We ran ωB97X-D3(BJ) on the gas-phase reaction Si(CH3)3(OCH3) + Si(O)(OSiH3)3 → Si(CH2)(CH3)2(OCH3) + Si(OH)(OSiH3)3 (second reactant: a molecular model of a non-bridging oxygen, which is an Si-O radical; surface modeled: silica) and found that its activation entropy at 298 K and 1 bar relative to the separated reactants on the doublet surface is -232.2 J/(mol K) and its ZPVE term in the enthalpy barrier for the doublet channel with respect to infinitely separated reactants is -1.9 kJ/mol. We ran optB88-vdW//rev-vdW-DF2 on O2 adsorbate on NiSi2(111), Si-terminated (remark: the same calculation in rev-vdW-DF2 missed its lab check on binding energies; some starts fell apart, so it may be short-lived) and found that its harmonic ΔG_ads at 200 °C, 10 Pa is -0.96 eV, its harmonic ΔG_ads at 300 °C, 10 Pa is -0.74 eV and its harmonic ΔG_ads at 400 °C, 10 Pa is -0.51 eV.